Simulation summary

Crystal	Space group	System	Functional	Cutoff frequency for 50% of the phonon heat transport [cm-1]	Cutoff frequency for 90% of the phonon heat transport [cm-1]
MnPtF6	R-3, rhombohedral	for T = 600 K	r2SCAN+U	50	140
Cd4Al6O12Te	I-43m	at 300 K	DFT-r2SCAN	35	220
La6Cu6O17	P312, trigonal	for T = 300 K	DFT-r2SCAN	45	159
LiScSiO4	Pnma	at 300 K	DFT-r2SCAN	81	213
ScSbSe3	P21/m, monoclinic	for T = 300 K	r2SCAN+rVV10	32	90
monoclinic BiCrO3	-	for T = 300 K	r2SCAN+U	45	242
MoNi4	I4/m	at 300 K	DFT-r2SCAN	143	211
AgCoPdO4	Imma, orthorhombic	for T = 300 K	r2SCAN+U	68	307
CoNi7Si8	P-1, triclinic	for T = 300 K	DFT-r2SCAN	77	151
Ba4HfAs4	P42/nmc, tetragonal	for T = 300 K	r2SCAN+rVV10	25	71
MoTeSe	R3m, rhombohedral	for T = 600 K	r2SCAN+rVV10	58	107
InGaAl2O6	C2/c, monoclinic	for T = 300 K	DFT-r2SCAN	65	219
MgInSb	Pnma, orthorhombic	for T = 300 K	r2SCAN+rVV10	24	105
perovskite HoCrO3	-	for T = 300 K	r2SCAN+U	65	245
Cr2VSe4	C2/m	at 300 K	DFT-r2SCAN	66	136
Ag2CuTaTe4	P-42m	at 600 K	r2SCAN+rVV10	18	41
Mg30ZnFeO32	P4/mmm, tetragonal	for T = 600 K	r2SCAN+U	70	347
BeO	F-43m	at 300 K	DFT-r2SCAN	385	559
Mg2(BO3)F	Pnma, orthorhombic	for T = 600 K	DFT-r2SCAN	114	305
BaSrRhO3	C2/m, monoclinic	for T = 300 K	DFT-r2SCAN	57	198
HfVBr6	P-31m	at 600 K	r2SCAN+U+rVV10	34	74
Sr2NCl	R-3m, rhombohedral	for T = 600 K	DFT-r2SCAN	74	147
NiNb2O6	Pbcn, orthorhombic	for T = 600 K	r2SCAN+U	70	218
CaPtF6	R-3, rhombohedral	for T = 300 K	DFT-r2SCAN	42	245
BiInO3	Pnma, orthorhombic	for T = 300 K	DFT-r2SCAN	44	195
Cu3NbSeS3	R3m, rhombohedral	for T = 300 K	DFT-r2SCAN	39	64
CsGdSiS4	P212121, orthorhombic	for T = 600 K	r2SCAN+rVV10	36	138
NiCoFeO4	Imma, orthorhombic	for T = 600 K	r2SCAN+U	87	243
MnFeOTe	P21/m, monoclinic	for T = 300 K	DFT-r2SCAN	37	178
Sr7Mn4O15	P21/c, monoclinic	for T = 600 K	r2SCAN+U	51	484
MnSb2O4	P42/mbc, tetragonal	for T = 300 K	r2SCAN+U	39	207
AlVO4	P-1	at 300 K	DFT-r2SCAN	69	197